LDA predicts that BaHg2SnO5 (P3m1) has a computed VBM–CBM gap of 0.0 eV.

PBEsol predicts that NbTaLi₂O₆ (R3̄) has a computed VBM–CBM gap of 2.9 eV.